DFT results

We ran r²SCAN on SrCuScTeS₂ in #63 and found that its splitting of the top two valence bands is 0.28 eV.
When SrGeO₃ in #15 is calculated with r²SCAN, the splitting of the top two valence bands is 0.15 eV.
We ran r²SCAN on KNbWO6 in Ima2 and found that its splitting of the top two valence bands is 0.00 eV.
We ran r²SCAN on BaAl₂O₄ in #62 and found that its splitting of the top two valence bands is 0.00 eV.
When K₃LiCd₂H₈ in #164 is calculated with r²SCAN, the splitting of the top two valence bands is 0.03 eV.
When Ba4PbZr3O12 in Im-3m is calculated with r²SCAN, the splitting of the top two valence bands is 0.00 eV.
We ran r²SCAN on RbNb₂PS₁₀ in #7 and found that its splitting of the top two valence bands is 0.00 eV.
When ordered AgBr₀.₇₅Cl₀.₂₅ in #59 is calculated with r²SCAN+rVV10, the splitting of the top two valence bands is 0.00 eV.
We ran r²SCAN+rVV10 on Rh₃TeBr₇ in #156 and found that its splitting of the top two valence bands is 0.09 eV.
We ran r²SCAN on LaCe2GeN5 in I4/mcm and found that its splitting of the top two valence bands is 0.22 eV.
We ran r²SCAN+rVV10 on AgICl₂ in #12 and found that its splitting of the top two valence bands is 0.36 eV.
We ran r²SCAN on Na3SiO3(OH)·H2O in P21/c and found that its splitting of the top two valence bands is 0.00 eV.